We ran RPA@PBEsol//r²SCAN+rVV10 on SiMe3(NMe2) adsorbed on hydroxylated α-Al2O3(0001), with 15.3 bridging OH per nm² (coverage 0.73 per nm², intact) (remark: not checked against measurements) and found that its E_ads (negative for stable adsorption) is -0.52 eV.
When chlorine adatom on nitrogen-precovered molybdenum (110) (7.1 × 10¹⁴ N atoms/cm²) (1.12 nm² cell) is calculated with optB88-vdW//rev-vdW-DF2 (remark: the same calculation in rev-vdW-DF2 missed its lab check on clean surfaces; the layer rearranges into a higher form than its reference, and a lower one may exist), the adsorption energy (negative values indicate binding) is -3.75 eV and the ΔE_ads relative to the clean surface (positive = weaker adsorption) is 0.62 eV.